DFT results

amorphous SiO2 with 4.1 OH per nm², reaction O-H* + HfCp(NMe2)3 → O-Hf(C5H5)(NMe2)2* + HNMe2 (HfCp(NMe2)3 = (cyclopentadienyl)tris(dimethylamido)hafnium) at a full inhibitor layer of trimethoxy(propyl)silane (bound by Si(nPr)(OMe)3 + H* → SiC5H13O2* + CH4O; 2.8 per nm²), 1.45 nm² cell, gas at 10 Pa; transition-state theory on rev-vdW-DF2//r2SCAN+rVV10 (remark: not checked against measurements; a higher saddle may lie on the way; a spectator ligand has slipped on or left its metal; no saddle was found; one patch of a glass that a learned potential made; the products lie above the transition state; the slab has a lower form; with estimated vibrations); log10 of the net rate per site in s⁻¹, ignoring competing reactions (150 °C) -38.9; log10 of the net rate per site in s⁻¹, ignoring competing reactions (250 °C) -32.2; log10 of the net rate per site in s⁻¹, ignoring competing reactions (350 °C) -27.7
amorphous Si$_{3}$N$_{4}$ surface with 4.3 NH$_{2}$ nm⁻² and 4.3 NH nm⁻², reaction N-H* + Ru(EtCp)2 → N-Ru(EtCp)* + EtCpH (Ru(EtCp)2 = bis(ethylcyclopentadienyl)ruthenium) at a full inhibitor layer of methanesulfonic acid (bound by MeSO3H + NH2* → CH3SO3* + NH3; 3.4 per nm²), less one molecule per cell,, 1.16 nm² cell, gas at 10 Pa; transition-state theory on r2SCAN+rVV10 (remark: not checked against measurements; a spectator ligand has slipped on or left its metal; an unconfirmed saddle; its edge-sharing tetrahedra may be unusually reactive; one patch of a glass that a learned potential made; the separated products may be too high; the slab has a lower form; with estimated vibrations); log10 of the net rate per site in s⁻¹, ignoring competing reactions (150 °C) -30.7; log10 of the net rate per site in s⁻¹, ignoring competing reactions (250 °C) -25.1; log10 of the net rate per site in s⁻¹, ignoring competing reactions (350 °C) -21.3